Simulation summary

PBE+U predicts that orthorhombic Eu₂Ni₂Ga (Pbam, orthorhombic) has a mean atomic volume of 22.0 A^3/atom.